Computed values

The (0001) surface plane of K2BaAu4 (R-3m, rhombohedral) was studied in r²SCAN, where its surface energy σ equals 0.07 J/m^2.
Lu4Ga12H (C2/m, monoclinic) (non-spin-polarized) was studied in r²SCAN, where its ΔE_f equals -0.41 eV atom⁻¹.